First-principles data

Formula & Space group & System & measured & Theory & Remark & Result \\
\hline
low quartz (SiO2) & - & -2% uniaxial strain parallel to [0001] & unstrained SiO2 (α-quartz, P3121): band gap 8.9 eV & DFT-PBEsol & - & computed band gap Eg 5.71 eV \\
Ta2Ga3 & P4/m, no. 83 & - & - & DFT-PBE & - & mean density of states in a window of roughly ±0.2 eV centred on EF 0.475 states/eV per atom \\
ScTaO4 & Cmmm, no. 65 & - & - & LAK & doubtful & me* 0.91 m0 \\
CdHgSe2 & R3m, no. 160 & -2% biaxial strain parallel to (0001) & - & DFT (LDA) & - & computed band gap Eg 0.00 eV \\
Ag2CuSn & Pmm2, no. 25 & under an applied pressure of 20 GPa & - & PET-MAD-S 1.6 (machine-learned potential) & - & cell volume per atom 14.9 Å³/atom \\
As2Sb2SeTe5 & Pm & -1% biaxial strain in the (001) plane & - & SevenNet-0+D3(BJ) (machine-learned potential) & - & cell volume per atom 28.3 Å³/atom \\
Sr2ZrTiO6 & P4/mmm & - & - & SevenNet-0 (machine-learned potential) & - & cell volume per atom 13.5 Å³/atom \\
In6As3SbP2 & P31m, no. 157 & - & - & GFN1-xTB (tight binding) & - & cell volume per atom 28.3 Å³/atom \\
Cs4HfZrI12 & R-3m, no. 166 & -1% biaxial strain parallel to (10-10) & - & DFT-PBEsol & - & strain along the (10-10) plane normal 0.727 % \\
Ga2AlPAs2 & I-4m2 & +0.75% uniaxial strain along [100] & - & DFT-PBEsol & - & ΔE vs. the undeformed cell 0.408 meV atom⁻¹; uniaxial tensile stress (negative in compression) 0.864 GPa \\
Cd2PI & P3m1 & -1.6% biaxial strain in the (0001) plane & - & rev-vdW-DF2 & - & lattice parameter a 4.322 angstrom; lattice parameter c 7.703 angstrom; ρ 5.099 g/cm3; average distance from each atom to its closest neighbor 2.607 angstrom; minimum distance from P to its nearest neighbors 2.461 angstrom; maximum first-shell P–neighbour separation r_max 2.503 angstrom \\
MoSeTe & P-6m2 & -2.25% biaxial strain in the (0001) plane, other dimensions held & - & DFT (LDA) & - & computed band gap Eg 0.28 eV \\
Sc2Ga2AlN5 & I-4m2, no. 119 & - & - & DFT-PBEsol & - & ρ 4.410 g/cm3; average distance from each atom to its closest neighbor 1.976 angstrom; lattice parameter a 3.260 angstrom; lattice parameter c 23.12 angstrom; average nearest-neighbor distance at the 4-coordinate Sc site 2.066 angstrom \\
W2MoSi6 & C2/m, no. 12 & - & - & DFT-PBEsol & - & mean density of states in a window of roughly ±0.2 eV centred on EF 0.086 states/eV per atom \\
Ga2AlN3 & P3m1 & - & - & DFT (LDA) & - & directionally averaged hole effective mass (harmonic mean) 0.636 m0 \\
CrSBr & - & sheet, in-plane uniaxial ε = -1.2%, ⊥ shortest lattice translation & - & DFT (r2SCAN) & - & lattice parameter a 3.539 angstrom; unit cell dimension b 4.695 angstrom; average distance from each atom to its closest neighbor 2.430 angstrom; vertical height h between the lowest and highest atoms 5.626 angstrom; minimum distance from Cr to its nearest neighbors 2.390 angstrom; maximum first-shell Cr–neighbour separation r_max 2.512 angstrom \\